α-cristobalite SiO2(101) with 4.9 single silanols per nm², reaction O-SiH3* + OH → O-SiH2(OH)* + H (ligand's substitution by a radical; following O-H* + SiH3(NiPr2) → O-SiH3* + HNiPr2; the grafted Si is bonded to one O of the surface), 1.63 nm² cell by HSE06-D3(BJ)//r²SCAN+rVV10 with a ωB97M-V cluster correction (remark: not checked against measurements; no saddle was found) => overall barrier (largest rise from any state to a later one, desorption included) 0.03 eV